Computed values

| crystal | space group | case | functional | remark | strain energy [meV atom⁻¹] | uniaxial stress (tension positive) [GPa] |
|---|---|---|---|---|---|---|
| tetragonal intermetallic WMo2Ni2 | I4mm | uniaxially strained by -2.4% along [001] | EAM (force field) | doubtful: it relaxed to a cell whose proportions differ from the given one's by over 8% | 4.674 | -4.460 |